## lead chloride iodide, free-standing 2D crystal
DFT (PBEsol) results
average in-plane Young's modulus of the sheet: 13.32 N/m

## MgGaN (P4/nmm), (100) surface, 4.8 Å film
PBEsol+D3(BJ) results
theoretical E<sub>gap</sub>: 0.00 eV

## Sn<sub>3</sub>S<sub>4</sub>Se<sub>2</sub>, substitutional chlorine impurity at the sulfur site (site 2 of 4) in a sheet, 1 in 12
DFT (PBEsol) results
remark: doubtful
WF: 5.16 eV

## zirconium nitride (No. 139), substitutional molybdenum impurity at the zirconium site, under -0.75% of biaxial strain in the (001) plane, 1 in 16
DFT (PBE) results
density of states N(E) averaged over approximately E<sub>F</sub> ± 0.4 eV: 0.331 states/eV per atom

## ZrTa<sub>2</sub>(100) surface (No. 139), 6.7 Å film
DFT (PBEsol) results
average nearest-neighbour interatomic distance: 2.760 angstrom
distance between the top and bottom atomic planes of the slab: 5.018 angstrom
shortest interatomic distance: 2.667 angstrom

## HfPdBi(110) surface (No. 107), 14.3 Å film
WC results
WF: 4.05 eV

## Hg<sub>2</sub>SiO<sub>4</sub> (No. 70), substitutional aluminum impurity at the silicon site, 1 in 4
vdW-DF-cx results
remark: doubtful
total magnetization of the cell: 0.328 μ_B
maximum local spin moment: 0.035 μ_B

## γ-Y2Si2O7 (P21/c), (010) surface, 16.2 Å film
AM05 results
remark: doubtful: it includes the strain energy of another functional's geometry
surface energy per unit area: 1.11 J/m2

## CoAg (No. 194)
DFT (LDA) results
density of states N(E) averaged over approximately E<sub>F</sub> ± 0.2 eV: 1.183 states/eV per atom
mean magnitude of the group velocity on the Fermi surface: 3.047 10⁵ m/s
DOS spin polarization near E<sub>F</sub>: -74.87 %
maximum local spin moment: 1.721 μ_B

## MnPdGe, thin film exposing the (10-10) face, about 10 Å thick
DFT (r2SCAN) results
density of states N(E) averaged over approximately E<sub>F</sub> ± 0.2 eV: 0.320 states/eV per atom
DOS spin polarization near E<sub>F</sub>: -3.25 %
maximum local spin moment: 3.923 μ_B

## HfZr<sub>2</sub>Ti<sub>3</sub>N<sub>6</sub> (No. 12)
DFT (r2SCAN) results
shortest interatomic distance: 2.181 angstrom

## SiGeO<sub>4</sub> (No. 4)
SevenNet-0 (machine-learned potential) results
ΔH<sub>f</sub>: -2.23 eV atom⁻¹